Q: What does GAM give for Mg2Cd4SeTe5 in P3m1, trigonal?
A: The formation energy is -0.44 eV per atom.

Q: What does r2SCAN meta-GGA give for CaMgTe2 in R-3m, rhombohedral (-2.4% biaxial strain in the (0001) plane)?
A: The elastic strain energy is 9.789 meV per atom and the average in-plane stress (σxx + σyy)/2 (tensile > 0) is -2.283 GPa.

Task: estimate the SevenNet-l3i5 (machine-learned potential) result for VFeCoSi in F-43m (remark: without LO-TO splitting).
Answer: highest Γ-point phonon frequency 285 cm⁻¹

Q: What does rev-vdW-DF2 give for 2H-tungsten disulphide (remark: doubtful: two programs disagree under rev-vdW-DF2)?
A: The mean κ_lat of the monoisotopic crystal at T = 300 K is 162.4 W/m·K.

Q: What does HSE06 hybrid DFT give for Ca4Bi2O in I4/mmm, tetragonal?
A: The theoretical minimum direct band gap is 1.795 eV.

Task: estimate the DFT-LDA result for PtTe2 (platinum ditelluride) in P-3m1, trigonal (+1% uniaxial strain along [11-20], other dimensions held) (remark: without LO-TO splitting).
Answer: highest Γ-point phonon frequency 170 cm⁻¹

Q: What does BEEF-vdW give for MnRh2Ga in Fm-3m, cubic?
A: The net spin moment is 1.05 Bohr magnetons per atom.

Q: What does DFT-LDA give for CaZn2SiGe in Cmcm?
A: The density of states within about 0.4 eV of the Fermi energy is 0.245 states/eV per atom and the highest Γ-point phonon frequency of the simulation cell is 388.0 cm⁻¹.

Q: What does PET-MAD-S 1.6 (machine-learned potential) give for Al2SiS in I-42d?
A: The Hill-averaged shear modulus GH is 34.18 GPa, the VRH-averaged elastic modulus E is 88.42 GPa, the single-crystal elastic constant C11 is 97.67 GPa, the single-crystal elastic constant C12 is 60.81 GPa, the single-crystal elastic constant C13 is 53.83 GPa and the single-crystal elastic constant C33 is 110.5 GPa.

Q: What does DFT (PBEsol) give for Rb2Li2Cd2Se3S in C2, monoclinic?
A: The εs is 11.3.

Q: What does GFN1-xTB (tight binding) give for W2NbS3Se3 in Cm, monoclinic?
A: The mean atomic volume is 17.2 A^3/atom.

Q: What does r2SCAN meta-GGA give for Au4Cd2Sn3BiSb2 in I-42m, tetragonal?
A: The mean atomic volume is 25.2 A^3/atom.

Q: What does DFT-LDA give for MgBeGe2As4 in I-4, tetragonal?
A: The orientationally averaged effective hole mass (harmonic average) is 0.137 m0.

Task: estimate the HSE06 hybrid DFT result for Cs4BeSb2 in R-3m, rhombohedral.
Answer: theoretical minimum direct band gap 1.781 eV, orientationally averaged effective hole mass (harmonic average) 1.301 m0, Hill-averaged shear modulus GH 4.57 GPa, VRH-averaged elastic modulus E 12.05 GPa, single-crystal elastic constant C11 18.08 GPa and single-crystal elastic constant C12 8.45 GPa

Q: What does rVV10 give for LaGaSi in Pmmm (remark: doubtful: it includes the strain energy of another functional's geometry)?
A: The formation energy is -0.64 eV per atom.

Task: estimate the DFT (PBEsol) result for Cu4TiTe4 in I-42m (+0.75% uniaxial strain along [110]).
Answer: theoretical band-gap energy 0.89 eV